DFT (LDA) gives SrSn2S3 in I4/mmm an E_form of -1.11 eV/atom.
DFT-PBEsol predicts that In2S2Te in I4_1md has a volume of 31.1 Å3/atom.
DFT-r2SCAN gives Co2AlGe in P4/mmm a volume of 11.5 Å3/atom.
HSE06+D3(BJ) predicts that Ga3Al3TeSe2S3 in P31m ((0001) biaxial strain, ε = +1%) has a volume of 23.5 Å3/atom.